Calculated properties

Compound & Symmetry & System & Theory & Remark & Result & experiment \\
\hline
Ir2SbAsSe2 & P21 & - & PBEsol & - & mean high-frequency relative permittivity 18.00; n_∞ (orientational average) 4.242 & - \\
SrCu2SiS4 & I-42m & - & r2SCAN+D3(BJ)-ATM & - & calculated energy band gap 1.64 eV & SrCu2SiS4 (trigonal): band gap 3.4 eV \\
Ta2WGeSi5 & C2 & - & rVV10 & - & D(E) averaged from about 0.2 eV below to about 0.2 eV above E_F 0.245 states/eV per atom & - \\
InBSb2 & P-4m2 & +2% uniaxial strain along [100], other dimensions held & TM & - & D(E) averaged from about 0.2 eV below to about 0.2 eV above E_F 0.142 states/eV per atom; total energy per atom referenced to zero strain 2.191 meV/atom; longitudinal stress in uniaxial tension (+) or compression (−) 1.574 GPa & - \\
Mn3Co & Pm-3m & - & PBEsol & doubtful & D(E) averaged from about 0.2 eV below to about 0.2 eV above E_F 1.378 states/eV per atom; average Fermi velocity 2.798 10⁵ m/s; G_VRH 157.7 GPa; Hill Young's modulus E_H 404.7 GPa; second-order elastic constant C11 424.9 GPa; second-order elastic constant C12 253.5 GPa & - \\
RbCdIrBr4Cl2 & C2 & +3.6% biaxial strain in the (100) plane & PBEsol & - & mean high-frequency relative permittivity 3.541; n_∞ (orientational average) 1.882 & - \\
Hf2O & P-3m1 & - & PBEsol & - & electrical resistivity at 300 K 20.0 uOhm cm & - \\
ordered Mg0.6Cd0.4 & C2/m & - & SCAN & - & D(E) averaged from about 0.4 eV below to about 0.4 eV above E_F 0.310 states/eV per atom & - \\